{"formula": "amorphous InGaZnO4", "case": "O atom (neighbours Ga at 1.88 Å (which has 4 O), Zn at 2.04 Å (4 O), Zn at 2.04 Å (5 O), In at 2.14 Å (5 O)), quenched, defect-free, sample ID 6, 1 eV broadening applied, energy calibrant: measured ZnO peak", "xc": "LAK with a full core hole on r²SCAN geometries", "remark": "such values missed their lab check; a learned potential made the glass", "O K-edge absorption onset at a cross section of 0.25 Mb [eV]": 532.58, "O K-edge XAS centroid (528–548 eV) [eV]": 538.49, "location of the 1st of 3 maxima in the O K-edge absorption cross-section [eV]": 535.1, "energy of the 2nd of 3 peaks in the O K-edge XANES [eV]": 538.3, "O K-edge absorption peak energy (3rd of 3 peaks) [eV]": 545.0}